DFT results

We ran r2SCAN+rVV10 on the (110) face of orthorhombic Ge₂N₂O (Imm2, no. 44) (11.8 Å film) and found that its electron affinity is 5.07 eV.